With rev-vdW-DF2, we obtain for the reaction SiH(CH3)3* → Si(CH3)3* + H* on Mo(110) precovered with 10.7 F per nm² (1.12 nm² cell) (remark: the layer has a lower arrangement that the search missed; the layer rearranges into a higher form than its reference, and a lower one may exist) a stretched Si-H bond length in the TS geometry (bond breaking) of 2.02 Å, a magnitude of the imaginary vibrational wavenumber at the saddle point, slab kept rigid of 152 cm⁻¹, a net adsorbate charge at the transition state from Bader analysis of -0.01 e and a zero-point energy contribution to the forward activation barrier of -0.04 eV.
With HSE06 on r²SCAN geometries, we obtain for an O atom (bonded to 3 Ga and 1 Zn; 3.58 Å from the defect) at interstitial H (charge +1; as a hydroxyl; nearest metals Ga at 2.3 Å, In at 2.6 Å, Ga at 2.8 Å, Ga at 2.8 Å and Ga at 2.9 Å) in amorphous oxide with a metal composition of In:Ga:Zn = 1:2:1 (remark: such values missed their lab check; a learned potential made the glass) a ¹⁷O quadrupolar coupling constant C_Q of 3.19 MHz.
Calculations on W substitution for Al at the Al-terminated θ-CuAl<sub>2</sub>(001) ∥ Ta-terminated WC-type TaN(0001) CSL interface (area per solute 1.08 nm², supercell with 3:15 surface cells, rotation angle 15°, in-plane strains in TaN of 0.1% and -3.7%) with r2SCAN (remark: this method missed its lab check; an idealized interface, with no sites tried inside the TaN; a lower, rearranged form isn't counted; the host has moments that may be an artifact; the conductor would break within itself first; the fracture surfaces are metastable) yield a solute-induced change in the work of separation per solute atom in the Rice-Wang model, solute on the TaN side after fracture (negative = embrittling) of 1.66 eV and a ΔW<sub>sep</sub>/A, solute on the TaN fracture surface of 0.25 J/m2.
Calculations on oxygen-site nitrogen in bixbyite Y<sub>2</sub>O<sub>3</sub> (total magnetic moment 1 μB for q = 0 and 0 μB for q = -1) with HISS (remark: the host also self-traps holes; such values missed their lab check) yield a vertical photoluminescence energy for hole capture at charge -1 of 2.05 eV and a Franck-Condon photoionization energy for hole release from charge 0 of 4.35 eV.
With LC-ωPBE-D3(BJ)/SMD//B3LYP-D4, we obtain for Si–O scission in Si(OH)<sub>3</sub>-OH by H<sub>3</sub>PO<sub>4</sub>(aq) (plus 4 explicit H2O, etchant conc. 1 M, proceeding associatively) (remark: this method missed its lab check; the change with temperature is unreliable) a common logarithm of the transition-state theory (TST) rate per bond per second in 1 molar etchant at 80 °C of 1.3 and a common logarithm of the transition-state theory (TST) rate per bond per second in 1 molar etchant at 160 °C of 1.5.
With HISS, we obtain for interstitial Cl in amorphous Ga-Zn oxide (Ga:Zn = 1:1) (at a site where it rests at charge -1 as a chloride ion, with Cl bonded to Zn at 2.34 Å, Zn at 2.34 Å, Fermi level at the conduction band minimum, against ½Cl2) (remark: a learned potential made the glass; not checked against measurements; one site in one model) a formation energy of the defect in the -1 charge state of -1.71 eV.
Calculations on a sulfur–niobium defect pair (S<sub>O</sub>–Nb<sub>Hf</sub>) in monoclinic HfO<sub>2</sub> (#14) (charge -1, spin 1, on the O site with 3 Hf at a mean 2.08 Å, about C1 symmetry, nucleus: O with 3 Hf at 2.12 to 2.23 Å and 1 Nb at 2.17 Å, 2.17 Å from the atom with the most spin) with r²SCAN on HSE06 geometries yield a net spin within the atom's Voronoi cell of 0.071 electrons.
Calculations on the reaction IrCp(CO)2(g) + 9/5 N2H4(g) → Ir(s) + 18/5 HCN(g) + 2 CO(g) + 3/2 H2(g) + 7/5 CH4(g) with rev-vdW-DF2 (remark: this method missed its lab check, putting depositions too far uphill) yield a ΔE<sub>el</sub> for the reaction of 3.31 eV, a reaction Gibbs energy at 200 °C with all gaseous species at partial pressures of 1 bar of -1.48 eV, a reaction Gibbs energy at 300 °C with all gaseous species at partial pressures of 1 bar of -2.31 eV and a reaction Gibbs energy at 400 °C with all gaseous species at partial pressures of 1 bar of -3.15 eV.
With r²SCAN-D4/SMD//B3LYP-D4, we obtain for the aqueous reaction H2O + H10Si5 (SMILES [SiH2]1[SiH2][SiH2][SiH2][SiH2]1) → SiH2(OH)(SiH2SiH2SiH2SiH3) (undissociated molecules at 1 mol/L in pure water, no explicit solvent) (remark: checked against only a few measurements) a Gibbs free energy of reaction at 25 °C of -46.5 kJ/mol.
Calculations on a ferroelectric o-phase (Pca21) HfO<sub>2</sub> (001) layer between two grounded Mo (110) contacts (10-cation-layer film, bcc-Mo strained to the film lattice, abrupt monodomain model, polarization referenced to the cubic fluorite phase) with r²SCAN+rVV10 (remark: not checked against measurements) yield a second in-plane principal strain ε<sub>2</sub> of the electrode lattice-matched to the film (tension positive) of 0.3 % and an upper principal value of the electrode's lattice-mismatch strain when fitted to the film (positive if stretched) of 2.1 %.
With PW6B95-D3(BJ)//ωB97X-D3(BJ), we obtain for the pre-reactive complex for the protonolysis reaction BCl<sub>3</sub> + CH<sub>3</sub>SH → BCl<sub>2</sub>SCH<sub>3</sub> + HCl in the gas phase (singlet state) (remark: not checked against measurements) a ΔH(298 K) relative to separated reactants of -31.0 kJ/mol.
With r2SCAN, we obtain for layered hexagonal (held flat) AlN with Li on 12.5% of the cation sites and V on 12.5% of the cation sites (stress-free, one quasi-random Al36Li6V6N48 cell) (remark: not checked against measurements) a lattice parameter a of 3.309 Å and a c lattice parameter of 4.170 Å.